DFT results

compound, symmetry, theory, average distance d_avg from Hg to the 2 nearest atoms [Å], average distance d_avg from Zn to the 2 nearest atoms [Å]
Cd3Zn2HgO6, C2/m, r2SCAN, 2.361, 2.156
ZnHg2BiI3, Pm, r2SCAN, 2.823, 2.609
Cd3ZnHg2O6, C2/m, r2SCAN, 2.038, 1.826